1. zinc monoxide, arsenic at the zinc position, net spin moment: 1 μB for charge +2, 0 μB for charge +1: r²SCAN (remark: one charge is never the lowest (negative U); this method missed its lab check) charge-state transition level (2+/+) referenced to the VBM 0.31 eV, charge-state transition level (2+/+) under the CBM 0.95 eV
2. beta-trisilicon tetranitride (P6<sub>3</sub>/m), phosphorus at the silicon position next to germanium at the silicon position, net spin moment: 0 μB for charge +1, 1 μB for charge 0: DD-r²SCAN (remark: one charge is never the lowest (negative U)) charge-state transition level (+/0) referenced to the VBM 5.19 eV, charge-state transition level (+/0) under the CBM 1.77 eV
3. 4H-carborundum (P6<sub>3</sub>mc), missing carbon atom next to silicon on the carbon site, hk configuration on C sites, total magnetic moment 0 μ_B for q = 0 and 1 μ_B for q = -1: r²SCAN (remark: this method missed its lab check) charge-state transition level (0/−) referenced to the VBM 2.28 eV, charge-state transition level (0/−) under the CBM 0.33 eV
4. ZrSiO4 (I41/amd), Y on Zr's site, net spin 1 μB at charge 0 and 0 μB at charge -1: HSE06 (remark: depends on the cell's size) charge-state transition level (0/−) referenced to the VBM 0.30 eV, charge-state transition level (0/−) under the CBM 6.16 eV
5. cubic ordered AlSb<sub>0.75</sub>As<sub>0.25</sub> (P-43m), ruthenium interstitial defect, atomically ordered alloy: r²SCAN+rVV10 with HSE06 band edges (remark: a lower state may be missing; spin-orbit coupling matters here, and is left out; less sure for a partly filled d or f shell; a charge may not be stable) charge-state transition level (0/−) referenced to the VBM 1.40 eV, charge-state transition level (0/−) under the CBM 0.03 eV
6. Fe dissolved interstitially in amorphous silicon nitride SiN:H with 20% H, averaged over the lowest-energy site in each cell: PBEsol on r²SCAN geometries (remark: not checked against measurements; the glass is a bond-switching model; the guest binds to a flaw of the glass in some cells; this method may prefer other sites) charge-state transition level (+/0) referenced to the VBM 1.26 eV
7. θ-aluminum(III) oxide, missing oxygen atom next to hafnium at the aluminum position, most favourable atomic arrangement for each defect charge: r²SCAN (remark: not checked against measurements) charge-state transition level (0/−) referenced to the VBM 4.88 eV, dε(0/-1)/dP, referenced to the VBM 11 meV/GPa, pressure coefficient of the energy separation from the (0/-1) level up to the CBM 34 meV/GPa
8. cubic ordered Mg<sub>0.125</sub>Zn<sub>0.875</sub>Se (F-43m), hydrogen at the selenium position, ordered alloy, 16e site, 3 Zn + 1 Mg neighbours at a mean 2.47 Å: HSE06 (remark: the host's gap may be too narrow; this method missed its lab check) charge-state transition level (+/−) referenced to the VBM 2.11 eV, charge-state transition level (+/−) under the CBM 0.39 eV
9. rhombohedral barium metatitanate (R3m), ruthenium at the titanium position: G₀W₀@r²SCAN + r²SCAN relaxation energies (remark: less sure for a partly filled d or f shell; a charge may not be stable; the host's gap is unsure; not converged with the cell's size; not checked against measurements) charge-state transition level (−/2−) referenced to the VBM 2.77 eV
10. cubic ordered AlSb<sub>0.125</sub>As<sub>0.875</sub> (F-43m), carbon interstitial defect, atomically ordered alloy: r²SCAN with HSE06 band edges (remark: a lower state may be missing) charge-state transition level (+/0) referenced to the VBM 0.35 eV, charge-state transition level (+/0) under the CBM 1.30 eV
11. cadmium(II) telluride, missing tellurium atom, net spin moment: 1 μB for charge +1, 0 μB for charge 0: r²SCAN (remark: one charge is never the lowest (negative U); this method missed its lab check) charge-state transition level (+/0) referenced to the VBM 0.27 eV, charge-state transition level (+/0) under the CBM 0.90 eV
12. amorphous HfO<sub>2</sub> with one added Pt atom, averaged over the lowest-energy site in each cell: r²SCAN (remark: not checked against measurements; a learned potential made the glass) charge-state transition level (4+/2+) referenced to the VBM 0.68 eV, charge-state transition level (2+/0) referenced to the VBM 1.88 eV, charge-state transition level (0/−) referenced to the VBM 3.71 eV
13. monoclinic hafnium(IV) oxide (P2<sub>1</sub>/c), copper interstitial defect next to lanthanum at the hafnium position, net spin moment: 1 μB for charge +1, 0 μB for charge 0: DD-r²SCAN charge-state transition level (+/0) referenced to the VBM 3.25 eV, charge-state transition level (+/0) under the CBM 3.33 eV
14. rhombohedral dibismuth tritelluride, ruthenium at the bismuth position: G₀W₀@r²SCAN + r²SCAN+rVV10 relaxation energies (remark: spin-orbit coupling matters here, and is left out; less sure for a partly filled d or f shell; a charge may not be stable; not converged with the cell's size; not checked against measurements) charge-state transition level (0/−) referenced to the VBM 0.34 eV
15. tetragonal SrTiO3 (I4/mcm), Hg on Ti's site, net spin 1 μB at charge -1 and 0 μB at charge -2: HISS (remark: one charge is never the lowest (negative U); depends on the cell's size; may include a distortion of the host itself; this method missed its lab check) charge-state transition level (−/2−) referenced to the VBM 1.32 eV, charge-state transition level (−/2−) under the CBM 2.73 eV
16. cubic ordered Ga<sub>0.25</sub>Al<sub>0.75</sub>P (P-43m), rhodium at the gallium position, atomically ordered alloy: r²SCAN with HSE06 band edges (remark: less sure for a partly filled d or f shell; a charge may not be stable) charge-state transition level (2+/+) referenced to the VBM 0.27 eV, charge-state transition level (2+/+) under the CBM 2.04 eV